First-principles data

chalcopyrite CdSnAs2 by vdW-DF2 -> mean atomic volume 32 Å³/atom
Ag3Al5 (Pmm2) by PET-MAD-S 1.6 (machine-learned potential) -> modulus of rigidity (Hill average) 32.50 GPa, E_VRH 87.53 GPa, Poisson's ratio ν_H in the Hill approximation 0.347, aggregate compressional wave velocity V_P 4.871 km/s, polycrystalline shear wave velocity 2.359 km/s, Θ_D (elastic) 311.3 K